Calculated properties

Formula, Space group, Method, Result, experimental value
CaZrRuO6, P-31c, DFT (r2SCAN), "relative change in magnetic moment per unit volumetric strain, (dM/M)/(dV/V) 0.03; bulk modulus under hydrostatic loading 92.3 GPa", -
Ti2RuB2, P4/mbm, DFT (r2SCAN), average partial charge on titanium by Bader partitioning 1.53 e; average partial charge on ruthenium by Bader partitioning -0.78 e; average partial charge on boron by Bader partitioning -1.15 e, -
Ta4CrRu3, P4/mmm, DFT (r2SCAN), Ta 5d orbital occupancy per atom 3.8; EF-referenced center of mass of the occupied Ta 5d partial DOS -3.44 eV; Cr 3d orbital occupancy per atom 5.3; EF-referenced center of mass of the occupied Cr 3d partial DOS -1.91 eV; Ru 4d orbital occupancy per atom 7.3; EF-referenced center of mass of the occupied Ru 4d partial DOS -3.75 eV, -
Mn4Pd3Au8, P4/mmm, DFT (r2SCAN), Mn 3d orbital occupancy per atom 5.4; EF-referenced center of mass of the occupied Mn 3d partial DOS -3.44 eV; Pd 4d orbital occupancy per atom 9.5; EF-referenced center of mass of the occupied Pd 4d partial DOS -2.76 eV; Au 5d orbital occupancy per atom 9.7; EF-referenced center of mass of the occupied Au 5d partial DOS -4.81 eV, -
strontium iron niobate, I4/m, r²SCAN+U shifted to the HSE06 gap, refractive index extrapolated to infinite wavelength 2.16; ε_inf 4.66; refractive index n (λ = 589 nm) 2.24; long-wavelength refractive-index anisotropy 0.006; Δn at 589 nm 0.007; Vd 19, -
LaIrZn2, R3m, DFT (r2SCAN), La 5d orbital occupancy per atom 2.4; EF-referenced center of mass of the occupied La 5d partial DOS -2.45 eV; La 4f orbital occupancy per atom 0.2; EF-referenced center of mass of the occupied La 4f partial DOS -1.71 eV; Ir 5d orbital occupancy per atom 8.4; EF-referenced center of mass of the occupied Ir 5d partial DOS -2.44 eV, -
InNbF6, R-3, DFT (r2SCAN), F 2p orbital occupancy per atom 5.5; normalized first moment of the occupied F 2p projected density of states about the VBM -4.20 eV, -
Mg4Ir2SnSi, P-6m2, DFT (r2SCAN), reflectivity at 450 nm 44 %; reflectivity at 550 nm 50 %; reflectivity at 633 nm 51 %; reflectivity at 650 nm 50 %, -
C16H10AgClN4O6, P-1, r²SCAN+rVV10, Vzz at the Ag nucleus 10.8 ×10²¹ V/m²; Ag quadrupolar asymmetry parameter ηQ 0.22; Vzz at the Cl nucleus 0.66 ×10²¹ V/m²; Cl quadrupolar asymmetry parameter ηQ 0.73; abs(CQ) for Cl 1.31 MHz; highest NQR transition frequency for Cl 0.709 MHz, -
AgCrSnS4, Imma, DFT (r2SCAN), Cr-projected spin moment magnitude from a calculation with spin-orbit coupling 2.76 μB, -
6H-TlNiF3, -, r²SCAN+U, magnetic moment per atom 0.13 μ_B/atom, "saturation moment per atom = 0.084 μB (6H, 77 K)"
Sc8P3NS4, R-3m, DFT (r2SCAN), reflection dip wavelength λ_dip 670 nm; reflectance at the local minimum of the reflection spectrum 16 %, -